When a N atom occupying an O lattice site next to a Nb atom occupying a Hf lattice site in monoclinic hafnium oxide (lowest-energy configuration for each charge state) is calculated with DFT-HSE06 (remark: the supercell may bias an open shell's anisotropy; not checked against measurements), the change in formation energy per unit tensile biaxial strain in the (001) plane for charge state -1 with the Fermi level at the valence band maximum is -40 meV/% and the linear coefficient of E_f(ε) for uniaxial stress in the [100] direction, ε > 0 in tension, charge state -1, ε_F at the VBM is -48 meV/%.